[DFT (PBEsol)] ordered Sc₀.₆₂₅Al₀.₃₇₅N (Immm, #71): speed of sound (shear waves, polycrystal) = 6.265 km/s, θ_D^el = 948.7 K
[PET-OMat-S (machine-learned potential)] Co4Mn3Fe (Im-3m): speed of sound (shear waves, polycrystal) = 3.440 km/s, θ_D^el = 500.6 K